Computed values

[LAK on r2SCAN geometries] amorphous InGaZnO_x (In/Ga/Zn molar ratio 5/1/6), O atom (bonded to 2 In and 2 Zn; 3.42 Å from the defect) at an O vacancy holding one H (charge -1; as H on metal; the missing O was bonded to 1 In, 1 Ga and 2 Zn; nearest metals Zn at 1.9 Å, Ga at 1.9 Å, In at 2.2 Å, Zn at 2.3 Å and Zn at 3.4 Å) (remark: such values missed their lab check; a learned potential made the glass; it may ionize in a larger cell; metals trap two of the electrons, and in HSE06 such forms are almost never as stable as charge +1): ¹⁷O quadrupolar coupling constant C_Q = -2.55 MHz
[BEEF-vdW on rev-vdW-DF2 geometries] bare m-ZrO2(-111) surface, ordered monolayer of the phosphonic acid C18H39O3P (R-PO(OH)2 → RPO3H* + H*, R = octadecyl, H* on a surface anion), 2.25 molecules per nm², 1 per cell (remark: not checked against measurements; protons moved, so the layer isn't quite the equation's product): average reaction energy per adsorbate (uncoated surface and gas as reference, negative = favourable) = -3.90 eV
[rev-vdW-DF2//r2SCAN+rVV10] amorphous Si3N4 with 4.3 NH2 and 4.3 NH per nm², reaction N-H* + SnCl4 → N-SnCl3* + HCl, 1.16 nm² cell (remark: r2SCAN+rVV10 missed its lab check on barriers; its edge-sharing tetrahedra may be unusually reactive; one patch of a glass that a learned potential made; the saddle may be that of another motion; the slab has a lower form): energy barrier with respect to the adsorbed state = 0.72 eV, ΔE‡ relative to the separated reactants = -0.66 eV, maximum activation energy from any minimum along the reaction path = 0.90 eV
[PBE0-D3(BJ)] gas-phase reaction SnH3(NHMe) → SnH4 + HN=CH2 (remark: not checked against measurements): ΔH‡_298K for a single step = 261.9 kJ mol⁻¹, ΔS^‡ for one step at 298 K, 1 bar = -14 J/(mol K)
[r2SCAN+rVV10//rev-vdW-DF2] AlH2(N(CH3)3) on Ir(111) (remark: the same calculation in rev-vdW-DF2 missed its lab check): formation energy w.r.t. Al(s) + CH4(g) + NH3(g) + H2(g) = -1.79 eV
[ωB97M-V//ωB97X-D3(BJ)] gas-phase dissociation AsH(iPr)⁺ (rearranged) → As(iPr) + H⁺ (remark: not checked against measurements): D(0 K) = 8.66 eV
[r2SCAN+rVV10] clean W(110), tetrakis(dimethylamido)hafnium adsorbed on a full inhibitor layer of butanethiol (bound by BuSH → C4H9* + S* + ½ H2; 2.7 per nm²), 1.48 nm² cell (remark: not checked against measurements): molecular adsorption energy (negative if bound) = -0.90 eV
[one-shot HSE06 on r2SCAN+rVV10 orbitals and geometries] slab model of the monoclinic Hf0.5Zr0.5O2 (001) surface (P21/c, free-standing, 7 cation layers), Hf and Zr in alternate planes, bare (remark: not checked against measurements; the k-mesh can miss a band edge): electron affinity from the bulk band edge for the surface with the higher vacuum level = 2.96 eV, electron affinity E_vac − E_C (bulk E_C, lower of the two faces' vacuum levels) = 2.84 eV
[rev-vdW-DF2] the reaction Mo(NH2)I2* → Mo(HI)(NH)I* on Mo/N-terminated β-Mo2N(001) (remark: this method missed its lab check; the program warned about an electronic state; the barrier may be far too high, as the path may not begin at the reactant's lowest pose; only an estimate, as no saddle converged): energy barrier for the surface reaction from the adsorbed initial state = 2.77 eV
[CCSD(T)//ωB97X-D3(BJ)] gas-phase dissociative electron attachment e⁻ + ZnMe(CF3) → ZnMe⁻ + CF3 (remark: not checked against measurements): thermochemical threshold E_th(0 K) = 2.50 eV
[r2SCAN+rVV10//rev-vdW-DF2] CH3CNHCH3 on Ru(10-15) (remark: the same calculation in rev-vdW-DF2 missed its lab check): ΔE_form with CH4, NH3 and H2 gases as the energy reference = 1.64 eV
[r2SCAN] coincidence interface of Pnma NiSi(010) with Ta-terminated WC-type TaN(0001), matched at 5:19 surface cells, rotated by 7.4°, TaN strained by 3.5% and -3% (remark: this method missed its lab check; an idealized interface; the partner is strained, as a thick film wouldn't be; a lower structure may exist): interfacial adhesion energy = 4.51 J/m², W_sep, each face keeping its interfacial atoms = 4.55 J/m²
[PBE0-D3(BJ)//ωB97X-D3(BJ)] the gas-phase dissociative ionization e⁻ + SiCl(NCO) → SiCl + NCO⁺ + 2 e⁻ (remark: not checked against measurements): thermochemical threshold E_th(0 K) = 16.39 eV
[scalar-relativistic MP2] an isolated pair of neutral Cd and Au atoms, lowest electronic state found, relative to the separate atoms (remark: not checked against measurements): two-body interaction energy at 1.5 Å separation = 36.07 eV, two-body interaction energy at 1.6 Å separation = 22.74 eV, two-body interaction energy at 1.8 Å separation = 8.266 eV, two-body interaction energy at 2 Å separation = 2.196 eV, two-body interaction energy at 2.2 Å separation = -0.172 eV, two-body interaction energy at 2.4 Å separation = -0.924 eV
[PBEsol] Rh2 cluster adsorbed on clean InP(110), lowest form found, including any reaction with the surface (remark: the same calculation in r2SCAN+rVV10 missed its lab check; an atom lies within the surface; it reacts with the surface, and a lower structure may well be missing): island binding energy per atom with respect to well-separated adatoms (> 0 if bound) = 1.15 eV, formation energy per metal atom (reference: bulk metal) = 0.19 eV, energy released per atom on forming the adsorbed cluster from free gas-phase atoms (positive if exothermic) = 6.49 eV
[HSE06-D3(BJ) on r2SCAN+rVV10 geometries] monolayer SnS2 on monolayer ZrS2 (parallel, AbC AbC → AbC BcA sliding), sites lettered from the bottom, anions in capitals, strained to a common lattice (remark: not checked against measurements): electrostatic potential step change (top − bottom, in vacuum) = -21.1 mV, switchable out-of-plane polarization P_2D (half the absolute change in dipole per area) = 0.093 pC/m